First-principles data

formula & space group & method & ρ × λ parallel to the c axis [10⁻¹⁶ Ω m²] \\
\hline
SrIn$_{2}$ & I4$_{1}$/amd & PBEsol & 25.87 \\